Computed values

* cubic InHf3 [Pm-3m, cubic]: r2SCAN reflectance dip wavelength 740 nm, reflectance at the dip minimum 59 %
* orthorhombic IrCu2S4 [Imma, orthorhombic]: r2SCAN reflectance dip wavelength 610 nm, reflectance at the dip minimum 29 %
* ScZr3Rh4 [Pmmm]: r2SCAN reflectance dip wavelength 480 nm, reflectance at the dip minimum 33 %
* tetragonal PtTiBa [P4/nmm, tetragonal]: r2SCAN reflectance dip wavelength 400 nm, reflectance at the dip minimum 34 %
* La2Cu4AlGe3 [P-4m2]: r2SCAN reflectance dip wavelength 400 nm, reflectance at the dip minimum 45 %
* tetragonal GaZn4Ca2Si3 [P-4m2, tetragonal]: r2SCAN reflectance dip wavelength 740 nm, reflectance at the dip minimum 41 %
* Hf4AlGe [P4/mcc]: r2SCAN reflectance dip wavelength 600 nm, reflectance at the dip minimum 43 %
* orthorhombic Ruddlesden–Popper Ni3La4O10 [Cmce, orthorhombic]: r2SCAN+U reflectance dip wavelength 610 nm, reflectance at the dip minimum 10 %